r2SCAN+rVV10 predicts that AuAlSiTe4 (I-4) (temperature: 300) has a c-axis lattice thermal conductivity at room temperature from the Boltzmann transport equation with r2SCAN of 1.28 W/m-K.
r2SCAN meta-GGA gives TiPd3Pt4 (I4/mmm) an energy width of the hyperbolic regime of 0.00 eV, a chroma in the L*a*b* color space of 4, a CIE 1976 lightness (L*) of 86, an a* (CIE 1976 L*a*b*) of 1, a yellowness (b*) of 4 and a smallest principal value of ħω_p of 2.73 eV.
r2SCAN+rVV10 predicts that InSi2P (Pmm2) has a net magnetization of 0.00 Bohr magnetons per atom.
HSE06 hybrid DFT gives WO3 (P6) a net magnetization of 0.00 Bohr magnetons per atom.